## LaTaN$_{2}$O (space group Fmmm), C2/m symmetry prior to optimization
HSE06 hybrid DFT results
volume per atom: 13.0 Å^3/atom